Simulation summary

Q: What does HSE06 give for N on the O site neighboring the In vacancy in ZnGaInO4 in P2/m, no. 10 (Ga and Zn ordered in rows, charge +1, spin 1/2, on the In site with 6 O at a mean 2.19 Å and the O site with 1 Ga and 3 In at a mean 2.15 Å, about C1 symmetry, nucleus: In with 6 O at 2.08 to 2.44 Å, 3.32 Å from the atom with the most spin)?
A: The quadrupolar coupling constant CQ of ¹¹⁵In is 269 MHz, the asymmetry parameter η is 0.57, the N↑ − N↓ in the atom's Voronoi cell is 0.009 electrons, the atomic s spin population ρs (PAW sphere) is 0.003 electrons, the integrated p spin density inside the atomic PAW sphere is 0.004 electrons and the Nd↑ − Nd↓ in the atom's PAW sphere is 0.002 electrons.

Q: What does PBEsol on HSE06 geometries give for In on the Hf site neighboring Lu on the Hf site in monoclinic HfO2 in P21/c, no. 14 (charge -1, spin 1/2, about C1 symmetry, nucleus: In with 7 O at 2.11 to 2.38 Å, part of the defect, 2.28 Å from the atom with the most spin) (remark: this charge is never the stable one)?
A: The quadrupolar coupling constant CQ of ¹¹⁵In is 89.6 MHz and the N↑ − N↓ in the atom's Voronoi cell is -0.003 electrons.

Q: What does PBEsol on HSE06 geometries give for Mg on the In site neighboring Zr on the In site in cubic In2O3 (charge +1, spin 1/2, on the In site with 6 O at a mean 2.18 Å and the In site with 6 O at a mean 2.19 Å, about C1 symmetry, nucleus: In with 6 O at 2.12 to 2.32 Å, 4.82 Å from the atom with the most spin)?
A: The quadrupolar coupling constant CQ of ¹¹⁵In is -91.1 MHz and the N↑ − N↓ in the atom's Voronoi cell is 0.002 electrons.

Q: What does r²SCAN on HSE06 geometries give for In on Ga's site next to interstitial F in wurtzite GaN in P63mc (charge 0, spin 1/2, about C1 symmetry, nucleus: In with 4 N at 2.12 to 2.14 Å, part of the defect, 3.44 Å from the atom with the most spin) (remark: this charge is never the stable one; the sign means little, as η is near 1)?
A: The quadrupolar coupling constant CQ of ¹¹⁵In is 83.7 MHz.

Q: What does r²SCAN on HSE06 geometries give for Be on the Ga site neighboring In on the Ga site in beta-Ga2O3 in C2/m, no. 12 (charge 0, spin 1/2, on the Ga site with 4 O at a mean 1.84 Å and the Ga site with 6 O at a mean 2.00 Å, about C1 symmetry, nucleus: In with 6 O at 2.06 to 2.22 Å, part of the defect, 2.22 Å from the atom with the most spin)?
A: The quadrupolar coupling constant CQ of ¹¹⁵In is 177 MHz and the N↑ − N↓ in the atom's Voronoi cell is -0.005 electrons.

Task: estimate the PBEsol on HSE06 geometries result for In on Zn's site next to N on O's site in wurtzite ZnO in P63mc (charge +1, spin 1/2, about C1 symmetry, nucleus: In with 3 O at 2.05 to 2.07 Å and 1 N at 2.07 Å, part of the defect, 2.07 Å from the atom with the most spin).
Answer: quadrupolar coupling constant CQ of ¹¹⁵In -165 MHz and N↑ − N↓ in the atom's Voronoi cell -0.002 electrons